Simulation summary

Nb incorporated on the Sb sublattice (NbSb) in Sb2Se2Te (R-3m, #166) (1 out of 14) was studied in rVV10 (remark: doubtful: the moment doesn't fit the electron count, so bands are partly filled on this k-mesh), where its net spin moment of the cell equals 1.748 μB and its largest spin moment on one atom equals 0.842 μB.
Co incorporated on the Cr sublattice (CoCr) in Cu3Au-type CrPt3 (1 out of 8) was studied in DFT (PBEsol) (remark: doubtful), where its net spin moment of the cell equals 20.91 μB.
A neutral Au monovacancy (VAu) in AuK3Se2 (R-3c, #167) (24-atom host supercell) was studied in optPBE-vdW, where its net spin moment of the cell equals 1.001 μB and its largest spin moment on one atom equals 0.250 μB.
Si incorporated on the Ti sublattice (SiTi) in antiperovskite InNTi3 (1 out of 24) was studied in DFT (PBEsol) (remark: doubtful: the moment doesn't fit the electron count, so bands are partly filled on this k-mesh), where its net spin moment of the cell equals 2.996 μB and its largest spin moment on one atom equals 0.104 μB.
Within TM, Ca incorporated on the Rb sublattice (CaRb) (next to 3 Cu, 4 K, 4 Rb and 3 Sb) in CuK2Rb3Sb2 (R-3m, #166) (1 out of 12) (remark: doubtful: the moment doesn't fit the electron count, so bands are partly filled on this k-mesh) is found to have a net spin moment of the cell of 0.750 μB and a largest spin moment on one atom of 0.038 μB.
Within DFT (PBEsol), N incorporated on the S sublattice (NS) in AuHgRbS2 (P-1, #2) (1 out of 12) is found to have a net spin moment of the cell of 1 μB and a largest spin moment on one atom of 0.400 μB.
Cd incorporated on the In sublattice (CdIn) in ordered In0.5Ga0.5Se (Pmma, #51) (1 out of 8) was studied in DD-r²SCANH (remark: doubtful), where its net spin moment of the cell equals 0.500 μB and its largest spin moment on one atom equals 0.085 μB.
Within TM, S substituting for Br in PdSe6Br2 (P-1) (1 in 6) is found to have a net spin moment of the cell of 1 μB and a largest spin moment on one atom of 0.270 μB.
Within BEEF-vdW, Ta incorporated on the Ti sublattice (TaTi) in LN-type O3TiZn (1 out of 14) is found to have a net spin moment of the cell of 0.999 μB and a largest spin moment on one atom of 0.139 μB.
A neutral H monovacancy (VH) (site 1 of 2) in H3I3N2 (P2_1/m, #11) (32-atom host supercell) was studied in PBEsol+D3(BJ), where its net spin moment of the cell equals 1 μB and its largest spin moment on one atom equals 0.460 μB.
Hf incorporated on the Cu sublattice (HfCu) in chalcopyrite CuGaS2 (1 out of 8) was studied in DFT (PBEsol) (remark: doubtful: the moment doesn't fit the electron count, so bands are partly filled on this k-mesh), where its net spin moment of the cell equals 1.243 μB and its largest spin moment on one atom equals 0.222 μB.
Within mBEEF, Ca substituting for Y (site 1 of 2) in LaY2Sc3O9 (P1) (1 in 4) is found to have a net spin moment of the cell of 1 μB and a largest spin moment on one atom of 0.550 μB.
InLa3NiS7 (P6_3, #173) was studied in hybrid DFT (HSE06), where its net spin moment of the cell equals 4 μB and its largest spin moment on one atom equals 1.556 μB.
Pb substituting for Ga (site 2 of 4) in In2Ga4P5As (P3m1) (1 in 16) was studied in optB88-vdW (remark: doubtful: the moment doesn't fit the electron count, so bands are partly filled on this k-mesh), where its net spin moment of the cell equals 0.556 μB and its largest spin moment on one atom equals 0.087 μB.
A neutral Al vacancy (site 1 of 2) in InAl3N4 (Amm2) (32-atom cell) was studied in DFT-LDA (remark: doubtful: the moment doesn't fit the electron count, so bands are partly filled on this k-mesh), where its net spin moment of the cell equals 1.852 μB and its largest spin moment on one atom equals 0.381 μB.
Mo incorporated on the Ta sublattice (MoTa) in O5Ta2 (Cmmm, #65) (dopant: Mo, 12.5%) was studied in optB88-vdW, where its net spin moment of the cell equals 1 μB and its largest spin moment on one atom equals 0.725 μB.